DFT results

According to DFT-r2SCAN, Ag [No. 225] (pure shear stress on the (111) plane in the [1-10] direction) has an interatomic distance of the Ag-Ag neighbours stretched most by the load at 0% strain in shear of 2.903 Å, an interatomic distance of the Ag-Ag neighbours stretched most by the load at 1.4% strain in shear of 2.918 Å, an interatomic distance of the Ag-Ag neighbours stretched most by the load at 3.5% strain in shear of 2.944 Å, an interatomic distance of the Ag-Ag neighbours stretched most by the load at 7% strain in shear of 2.992 Å, an interatomic distance of the Ag-Ag neighbours stretched most by the load at 10.5% strain in shear of 3.047 Å and an interatomic distance of the Ag-Ag neighbours stretched most by the load at 12.2% strain in shear of 3.076 Å.